First-principles data

crystal & space group & case & theory & result \\
\hline
CdInSbTe & Pmm2 & - & r2SCAN+rVV10 & volume 34.9 Å³ per atom \\
CeRh$_3$B$_2$ & P6/mmm & (21$\bar{3}$1)-oriented surface & DFT-r2SCAN & surface energy 1.91 J/m² \\
Fe$_2$Be$_3$B & R$\bar{3}$m & - & DFT-r2SCAN & largest atomic moment 2.43 μB; magnetisation 1.09 T; size of the spin polarisation at Fermi level 39 %; lead of parallel spins over the best other order 114 meV per magnetic atom \\
Hf4N & Pmna & (010) surface, sites: 2 & RPA, on RPBE's structures & adsorption energy of CO in the RPA -2.76 eV \\
LuCuO$_3$ & Pnma & - & r2SCAN+U & shear modulus 70 GPa; Young's modulus 183 GPa \\
Y4TeS2 & R-3m & - & DFT-r2SCAN & energy of formation -1.73 eV per atom \\
Zr$_4$PdGa & I422 & (100)-oriented surface & DFT-r2SCAN & surface energy 1.89 J/m² \\
Dy3Au3Sb4 & I-43d & - & the study of doping limits (r2SCAN, against HSE06's band edges) & n-type doping limit below the conduction-band bottom -0.18 eV; p-type doping limit above the valence-band top -0.30 eV \\
Cu2Ga2Te3S & C2 & neutral Cu vacancy, Cu-rich & DFT-r2SCAN & defect formation energy 0.21 eV \\
Sm$_3$Ni$_6$Sb$_5$ & Pmmn & (011)-oriented surface & the study of adsorption in HSE06+D4 (starting from r2SCAN's structures) & adsorption energy of OH by HSE06+D4 -1.29 eV; adsorption energy of Cl by HSE06+D4 -2.02 eV; adsorption energy of Cl less that of OH by HSE06+D4 -0.73 eV \\
YCu4Al8 & I4/mmm & - & DFT-r2SCAN & density 4.77 g/cm³; energy above competing phases -7 meV/atom; cohesive energy 4.07 eV/atom; states at Fermi level 0.25 per eV per atom \\
Sc2Zn16Ge & R3m & (0001) surface & DFT-r2SCAN & surface energy 1.09 J/m² \\